{"compound": "Rb3NpO4", "space_group": "P2/c, monoclinic", "method": "r2SCAN shifted to the HSE06 gap", "index of refraction at 10° to the a-axis for a wavelength of 589 nm": 1.77, "refractive index at 589 nm for light polarized along b": 1.86, "n at 589 nm along the indicatrix axis 29° from the crystallographic c axis": 1.90}
{"compound": "Mg3AuN", "space_group": "Pm-3m, cubic", "method": "r²SCAN", "ΔEf [eV atom⁻¹]": -0.66}
{"compound": "BaAl2TeO6", "space_group": "C2/c, monoclinic", "method": "r²SCAN", "single-crystal elastic constant C44 [GPa]": 37.2, "single-crystal elastic constant C55 [GPa]": 51.5, "single-crystal elastic constant C66 [GPa]": 62.3, "single-crystal elastic constant C15 [GPa]": 18.7, "single-crystal elastic constant C25 [GPa]": -3.4, "single-crystal elastic constant C35 [GPa]": 26.1}
{"compound": "Mn3Pd12Si", "space_group": "P4/mmm, tetragonal", "method": "r²SCAN", "average atomic basin volume of manganese from Bader analysis [Å³]": 10.9, "average atomic basin volume of palladium from Bader analysis [Å³]": 15.8, "average atomic basin volume of silicon from Bader analysis [Å³]": 12.1}